Pt$_{3}$Ir$_{6}$ZrHf$_{2}$ (C2/m) was studied in PBEsol, where its compression modulus equals 290 GPa.